DFT results

## ordered AlP0.25As0.5Sb0.25 (No. 160)
MACE-MPA-0 (machine-learned potential) results
bulk modulus: 76 GPa

## Tl3CO3F (No. 176)
SevenNet-0 (machine-learned potential) results
bulk modulus: 17 GPa

## ordered K2Si0.5Ge0.5As2 (No. 23)
rev-vdW-DF2 results
bulk modulus: 23 GPa

## AlMg2AgO4 (No. 121)
GGA-PBEsol results
bulk modulus: 124 GPa